Simulation summary

| Compound | Symmetry | System | Theory | Remark | Result |
|---|---|---|---|---|---|
| alpha-Al2O3 | - | C on the O site (C_O), net magnetization 0 μB (q = +6), 1 μB (q = +5), metastable geometry for q = +6 | HSE06 | it has rearranged away from the named sites; one charge is never the lowest (negative U); the same atoms are lower as another defect; an unsure charge correction; such energies were too low in their lab check | vertical emission energy for radiative electron capture at charge state +6 4.58 eV; vertical photoionisation energy for hole release from charge state +6 3.53 eV |
| gas-phase oxidative addition RhCp(CO) + HF → RhHCpF(CO) | - | - | CCSD(T)//ωB97X-D3(BJ) | the same calculation in ωB97M-V missed its lab check on transition metals' reaction enthalpies | enthalpy change of the reaction at 298 K -61.9 kJ/mol |
| Si(100)-(2×1), with one Br on each dimer atom | - | etch step (*Si)2SiBr2 + HBr(g) → (*Si)SiBr3 + *SiH (HBr breaking the Si-Si back bond; once the site has reacted with 1 Br2), 1.18 nm² cell | HSE06-D3(BJ)//r2SCAN+rVV10 | not checked against measurements; includes the strain of a crowded layer; one ligand starts as a bridge to another atom; other bonds change too | ΔE_rxn (separated reactants → product) 0.30 eV; product energy relative to the isolated reactants, at the most favourable site found -0.48 eV |
| B-Nb2O5 | #15 | Sr on the Nb site (Sr_Nb) | DD-RSH-CAM | - | minimum Sr–O interatomic distance in charge state -1 2.33 Å; magnitude of the Sr displacement from its lattice site for defect charge -1 0.39 Å; minimum Sr–O interatomic distance in charge state -3 2.25 Å; magnitude of the Sr displacement from its lattice site for defect charge -3 0.16 Å |
| gaseous YH(OiPr)2 | - | name: hydridodiisopropoxoyttrium | ωB97M-V without VV10//ωB97X-D3(BJ) | not checked against measurements | mean static electronic polarizability volume α′ 19.3 Å3 |
| HCOOH* decomposition to CHOH* + O* over Ir(111) in the presence of coadsorbed ethylcyclopentadienyl (EtCp) at 1.9 nm⁻² | - | periodic surface cell of 1.61 square nanometres | rev-vdW-DF2 | not checked against measurements | reaction energy at infinite separation of the adsorbed species 0.19 eV |
| bare Al(111) substrate | - | ordered monolayer of the thiol C11H22S (R-SH → RS* + ½ H2, R = undec-10-enyl) | r2SCAN+rVV10 on rev-vdW-DF2 geometries | not checked against measurements; a thicker slab binds a little more weakly; a small difference, which magnifies errors | differential reaction energy per molecule from 3.63 to 4.15 molecules/nm² (negative = favorable) -1.6 eV; differential reaction energy per molecule from 4.15 to 4.84 molecules/nm² (negative = favorable) -1.4 eV |
| β-Si3N4(0001) with 6.0 NH2 and 6.0 NH per nm² | - | reaction Al-N-H* + SiH2I2 → Al-N-SiH2I* + HI (next cycle's ligand exchange; following N-H* + AlMe3 → N-AlMe2* + CH4 and then N-AlMe2* + NH3 → N-AlMe(NH2)* + CH4 and then N-AlMe(NH2)* + NH3 → N-Al(NH2)2* + CH4; the grafted Al is bonded to one N and two NH2 of the surface), 1.50 nm² cell | r2SCAN+rVV10 | the saddle covers only a later part of the step | TS bond length of the new Si-N bond 1.76 Å; TS bond length of the scissile N-H bond 1.25 Å; TS bond length of the scissile Si-I bond 4.00 Å; lower bound on the imaginary frequency of the transition state 728 1/cm |
| ZnO | - | As on the O site (As_O), μ_tot(q = 0) = 1 μB, μ_tot(q = -1) = 0 μB | DD-r2SCAN | such values missed their lab check | full width at half maximum of the emission band at 0 K for hole capture at charge -1 0.38 eV |
| gas-phase Hf(CH3)Cl3 + Al(CH3)3 ligand-exchange product complex before dissociation into Hf(CH3)2Cl2 and Al(CH3)2Cl | - | in the singlet electronic state | ωB97X-D3(BJ) | - | entropy relative to the separated reactants at 298 K and 1 bar -159.9 J/(mol K); Cl–Al distance for the extra bond between the two reactants 2.30 Å; Mayer bond order of the additional Cl–Al bond between the two reactants 0.63; total Hirshfeld charge of the reactant 1 fragment 0.08 e |
| ScAl | #221 | vacancy-mediated Re diffusion, substitutional on the Al site, paired with V_Al | r²SCAN | not checked against measurements | solute–vacancy binding energy (positive = attractive) -0.06 eV |
| α-cristobalite SiO2(101) with 4.9 single silanols per nm² | - | loss peak (mostly the O-H stretch of weakly hydrogen-bonded OH bonded to Si) in the infrared difference spectrum (after less before, reacting groups only, field normal to the surface, 20 cm-1 line width) of the step Al-O-H* + Hf(NMe2)4 → Al-O-Hf(NMe2)3* + HNMe2 (earlier: AlMe3 monomer binds at O-H and loses Me as CH4, then H2O replaces the grafted group's Me with OH, releasing CH4 (twice)), 1.6 nm² cell | r2SCAN+rVV10 | such values missed their lab check in r2SCAN+rVV10; the product may have lower forms | ω_harm 3773 1/cm |
| an extra C atom in amorphous W2C | - | in one cell, at the most stable site, with nearby atoms W 2.07, W 2.14, W 2.14, W 2.15, W 2.20, W 2.21 Å away | r²SCAN | a learned potential made the glass | Bader charge QB of carbon -1.62 e; partial atomic volume Ω_C (rough estimate) 4.6 Å3; max. host atom displacement (C moves most) 0.14 Å |
| GaN | - | Sc–Ca defect pair (Sc_Ga–Ca_Ga), charge +1, spin 1, about Cs symmetry, nucleus: Ga with 4 N at 1.92 to 1.96 Å, 1.96 Å from the atom with the most spin, mean of 2 alike | HSE06 | - | ⁶⁹Ga quadrupole coupling constant 21.8 MHz; ηQ 0.42; integrated spin magnetization in the atom's Voronoi volume -0.008 electrons; l = 0 projected spin population in the atom's PAW sphere -0.006 electrons; p-projected spin magnetization within the atom's PAW sphere -0.011 electrons; d-orbital spin population in the atom's PAW sphere 0.008 electrons |
| V2N | #162 | vacancy-mediated In diffusion, on the V sublattice, in a pair with one V vacancy | optB86b-vdW on r2SCAN geometries | not checked against measurements; activation energies built on it missed their lab check | migration barrier Em (∥ [001]) 3.14 eV; upper limit on the migration energy for diffusion in all three dimensions 3.16 eV; highest saddle-point energy for solute jumps, relative to the most stable solute–vacancy pair 3.11 eV |
| bixbyite In2O3 | #206 | N–Mo defect pair (N_O–Mo_In), charge +1, spin 1/2, on the In site with 6 O at a mean 2.19 Å, about C1 symmetry, nucleus: In with 6 O at 2.17 to 2.25 Å, 3.44 Å from the atom with the most spin | HSE06 | - | e²Qq/h of ¹¹⁵In 175 MHz; ηQ 0.30; integrated spin magnetization in the atom's Voronoi volume 0.002 electrons; l = 0 projected spin population in the atom's PAW sphere 0.002 electrons; p-projected spin magnetization within the atom's PAW sphere 0.001 electrons |
| Ru_Si at the coincidence interface of tetragonal WSi2(110) with 3C-SiC(111) terminated by Si | - | solute coverage 1 atom per 0.71 nm², 4:9 coincidence cell, 0.2° rotation, SiC strained -1.7% and -2.5% | r²SCAN | not checked against measurements; an idealized interface, with no sites tried inside the SiC; includes a transfer of charge that parted faces wouldn't have | surface segregation energy from a substitutional site in bulk WSi2 to the SiC fracture surface (negative if favorable) -1.90 eV |
| decomposition of surface-bound Mo(CH2CHCHCH2)3 to surface-bound Mo(CH2CHCHCH2)2(CH2CHCCH2) and H on Mo(110) with 9.1 coadsorbed NH per nm² | - | periodic surface cell of 1.75 square nanometres | r2SCAN+rVV10//rev-vdW-DF2 | the same calculation in rev-vdW-DF2 missed its lab check on clean surfaces' barriers; the layer has a lower arrangement that the search missed; it binds differently on the clean surface | change in apparent activation energy relative to the clean surface, both measured from the gas phase 5.18 eV |
| AlN | - | Mg–Mg defect pair (Mg_Al–Mg_Al), charge 0, spin 1, about Cs symmetry, nucleus: Al with 4 N at 1.87 to 1.91 Å, 4.43 Å from the atom with the most spin, mean of 2 alike | HSE06 | the isotropic part lacks core polarization | isotropic ²⁷Al HFCC -12.7 MHz; ²⁷Al dipolar hyperfine coupling b (A∥ = a_iso + 2b) 0.58 MHz |
| a-InGaZnO (In:Ga:Zn = 3:2:1) | - | O atom (neighbours Ga at 1.84 Å (which has 4 O), In at 2.12 Å (5 O), In at 2.21 Å (6 O); 2.47 Å from the defect) at an O vacancy (charge 0; the missing O was bonded to 2 In and 2 Ga; nearest metals Ga at 1.7 Å, Ga at 1.8 Å, In at 2.0 Å, In at 2.4 Å and In at 3.5 Å) | r2SCAN with a full core hole | such values missed their lab check; a learned potential made the glass; includes a lasting rearrangement of the glass | O K-edge NEXAFS onset shift referenced to the same atom without the defect -0.22 eV; O K-edge absorption centroid shift relative to the same atom without the defect -0.32 eV |
| clean rutile TiO2(110) surface | - | reaction Ti(OiPr)2* + iPrOH(g) → Ti(OiPr)3* + H* (on O) at a top Ti atom (originally bonded to 5 O), in-plane supercell area: 1.15 nm2 | r2SCAN+rVV10 | not checked against measurements; a state may be metastable; sensitive to the slab's thickness | reaction energy of the ligand's uptake -1.37 eV |
| adsorbate-free Ru(0001) | - | band of the symmetric C-H stretch of CH3 bonded to C (2 modes per cell) at the reacting site before the step ZnEt* → Zn* + Et* (earlier: ZnEt2 dissociates at its bond to Et), slab model with a cell area of 1.0 nm² | PBEsol | not checked against measurements | infrared band strength per cell for out-of-plane polarisation 20 km/mol |
| the reaction RhO* → Rh* + O* on Rh(100) | - | - | harmonic transition-state theory on rev-vdW-DF2 | this method missed its lab check on barriers | base-10 logarithm of the forward reaction rate constant in s⁻¹ at 200 °C 10.4; base-10 logarithm of the forward reaction rate constant in s⁻¹ at 300 °C 10.9; base-10 logarithm of the forward reaction rate constant in s⁻¹ at 400 °C 11.2; lg(k_rev/s⁻¹) at 300 °C, site-normalised, unit coverages 9.1 |
| TiCpCl3 adsorbed on Al-terminated γ-TiAl(110) precovered with 6.6 H per nm² | - | periodic surface cell of 1.37 square nanometres | rev-vdW-DF2 | the layer rearranges into a lower form than its reference | net Bader charge of the adsorbate -1.45 e; ΔΦ (after minus before adsorption) 0.13 eV; largest harmonic frequency of the adsorbed species 3162 1/cm |
| indium zinc oxide (amorphous, 2 In per 1 Zn) | - | O atom (bonded to 2 In and 2 Zn; to 2 In and 3 Zn without the defect; 3.76 Å from the defect) at interstitial H (charge -1; as H on metal; nearest metals In at 1.8 Å, In at 2.0 Å, Zn at 2.9 Å, Zn at 3.1 Å and In at 3.4 Å) | HSE06 on r2SCAN geometries | such values missed their lab check; a learned potential made the glass; usually not the lowest form at this charge | C_Q (e²qQ/h) of ¹⁷O 1.62 MHz |
| SiO2 on the polar planes of Al0.25Ga0.75N | - | Ga dangling bond (backed by three N) with Si in place of the Ga (charge +2; 1.6 Å into the Al0.25Ga0.75N from the interface at the metal face (0001) of Al0.25Ga0.75N; nearest its centre are Si at 0.0 Å, N at 1.7 Å and N at 1.7 Å) in a stack | PBEsol on HSE06 geometries | atoms' shifts narrowly missed their lab check; one small model of the interface | defect-induced initial-state Ga 2p core-level shift for one atom 2.7 Å from the defect center 1.19 eV; defect-induced initial-state Al 2p core-level shift for one atom 3.2 Å from the defect center 1.07 eV; mean defect-induced chemical shift of the gallium 2p binding energy (initial state, 2 atoms at 3.2 Å from the defect centre) 0.91 eV; defect-induced initial-state Ga 2p core-level shift for one atom 3.3 Å from the defect center 1.08 eV; defect-induced initial-state Al 2p core-level shift for one atom 3.4 Å from the defect center 1.02 eV; defect-induced initial-state Ga 2p core-level shift for one atom 3.4 Å from the defect center 0.96 eV |
| gas-phase dissociation TaF4(SMe)⁺ → TaF4 + SMe⁺ (rearranged) | - | - | ωB97M-V//ωB97X-D3(BJ) | not checked against measurements | dissociation energy D_0 1.79 eV |
| an O vacancy with added H near the interface of amorphous HfO2 on amorphous InGaZnO4 | - | 6.3 Å into the amorphous InGaZnO4 from interface 1 | HSE06 | one site in one model; the passivant doesn't stay bonded at the defect; its depth differs with its charge | total spin magnetization in charge state +2 1 μ_B; nearest-neighbour distance of the H atom (H–O), q = +2 1.016 Å; IAO charge of the H atom, charge state +2 0.37 e; maximum Hirshfeld spin moment on a single atom (Ga), charge state +2 0.36 μ_B |
| polar Pca2₁ HfO2 with cation-site Gd and anion-site F fractions of 6.25% and 3.12% respectively | - | fully relaxed, one Hf30Gd2O62F2 SQS, uniform shift-across (SA) switching path through Pbcm, O passing through the cation planes | r²SCAN | the same calculation in r2SCAN+rVV10 missed its lab check; real films switch at far lower fields | intrinsic coercive field from max. dE/dP along the path, forward switching 19.3 MV/cm; Ec,int from the path's maximum slope, backward direction 18.8 MV/cm |
| InAlP2 (P-4m2) with 6.25% of the P sites occupied by C (1.4×10²¹ cm⁻³) | - | ordered alloy supercell, periodic charge-neutral doping, pristine r2SCAN lattice constants, SOC not included | TASK on r2SCAN geometries | not checked against measurements | number of mobile holes per impurity atom 1 |
| Hf0.5Zr0.5O2:(Y,W) in the polar Pca2₁ phase, on 6.25% and 3.12% of cation sites respectively | - | zero stress, single Zr15Hf14Y2WO64 SQS, single domain, axis 1 ∥ long axis, axis 3 ∥ P (fluorite reference) | PBEsol | not checked against measurements | piezoelectric coefficient d33 -2.3 pm/V; piezoelectric coefficient d31 -3.2 pm/V; piezoelectric coefficient d32 -2.4 pm/V; piezoelectric coefficient d15 -3.0 pm/V; piezoelectric coefficient d24 8.7 pm/V; effective d33,f of a film clamped by its substrate, along c -4.10 pm/V |
| bare hexagonal La2O3(0001) | - | band of the C-H stretch of CH3 bonded to N (the 2nd highest in wavenumber of 3 such; one mode per cell) at the reacting site after the step SiMe3(NMe2) → SiMe3* + NMe2*, 1.2 nm² cell | r2SCAN+rVV10 | not checked against measurements; the product may have lower forms | infrared band strength per cell for out-of-plane polarisation 0.7 km/mol |